At the r2SCAN level, tetragonal TiRh$_{4}$Zn$_{2}$Sn (space group No. 123) shows a C11 of 308 GPa, a C12 of 112 GPa, a C13 of 190 GPa, a C33 of 220 GPa, a C44 of 103 GPa and a C66 of 68.9 GPa.